Calculated properties

## amorphous Si3N4 with 4.3 F and 4.3 NH per nm², N atom (bonded to 2 C and Hf; one of 3 alike) of intact adsorbed Hf(NMe2)4, coverage 0.86 per nm²
r2SCAN ΔSCF on r2SCAN+rVV10 geometries results
remark: its lab check passed, but had no case like this; one small patch, and a learned potential made the glass; the surface is metastable, as it has a lower form
binding energy E<sub>b</sub> of the nitrogen 1s level with respect to the vacuum level of the surface without adsorbates (calibrated to one measured line): 402.86 eV
nitrogen 1s core-electron binding energy shift (ΔCEBE) from the same level in the substrate: 0.05 eV
initial-state term of ΔE<sub>B</sub>(N 1s) relative to the substrate line: -0.13 eV
N 1s core-level shift from the substrate line (final-state part only): 0.18 eV

## α-Al<sub>2</sub>O<sub>3</sub>(0001) after hydroxylation, with 5.1 OH/nm² in terminal and 5.1 OH/nm² in bridging positions, N atom (in C2H8N, which has no bond to the surface; bonded to 2 H and 2 C; donating 2 H bonds to O) of reacted HNMe2 (turned into C2H8N (with H from the slab, with no bond to the surface)), coverage 0.73 × 10¹⁴ cm⁻²
r2SCAN ΔSCF on r2SCAN+rVV10 geometries results
remark: other products may be lower
binding energy E<sub>b</sub> of the nitrogen 1s level with respect to the vacuum level of the surface without adsorbates (calibrated to one measured line): 407.49 eV

## clean wz-ZnO(10-10) surface, N atom (in C6H18N3Zr; bonded to 2 C and Zr) of the adsorbed product of the step Zr(NMe2)4 → Zr(NMe2)3* + NMe2*, coverage 0.75 × 10¹⁴ cm⁻²
r2SCAN ΔSCF on r2SCAN+rVV10 geometries results
remark: its lab check passed, but had no case like this; the product may have lower forms
binding energy E<sub>b</sub> of the nitrogen 1s level with respect to the vacuum level of the surface without adsorbates (calibrated to one measured line): 403.22 eV

## α-cristobalite SiO2(101) with 4.9 single silanols per nm², N atom (in C4H11N2Sb; bonded to 2 C and Sb; accepting an H bond from O) of the adsorbed product of the step O-Sb(NMe2)2* + H → O-Sb(NMe2)(NMeCH2)* + H2 (earlier: Sb(NMe2)3 binds at O-H and loses NMe2 as HNMe2), coverage 0.61 per nm²
r2SCAN ΔSCF on r2SCAN+rVV10 geometries results
remark: its lab check passed, but had no case like this; the product may have lower forms; less sure, as electrons probably drifted into a level that the hole pulls down
binding energy E<sub>b</sub> of the nitrogen 1s level with respect to the vacuum level of the surface without adsorbates (calibrated to one measured line): 404.09 eV

## amorphous HfO<sub>2</sub> surface with OH at an areal density of 6.7 nm⁻², N atom (bonded to 2 C and Al) of intact adsorbed Al(NMe2)3, coverage 0.84 × 10¹⁴ cm⁻²
r2SCAN ΔSCF on r2SCAN+rVV10 geometries results
remark: its lab check passed, but had no case like this; one small patch, and a learned potential made the glass; at best metastable, as a reacted form is lower
binding energy E<sub>b</sub> of the nitrogen 1s level with respect to the vacuum level of the surface without adsorbates (calibrated to one measured line): 402.42 eV

## bare Si(100) slab with p(2×2) dimer buckling, N atom (bonded to 2 H and C, and to Si of the surface) of intact adsorbed EtNH2, coverage 0.85 × 10¹⁴ cm⁻²
HSE06 ΔSCF on r2SCAN+rVV10 geometries results
binding energy E<sub>b</sub> of the nitrogen 1s level with respect to the vacuum level of the surface without adsorbates (calibrated to one measured line): 406.48 eV